Compound	Case	Theory	Electron affinity [eV]
platinum diselenide	nanosheet	GGA-PBEsol	4.35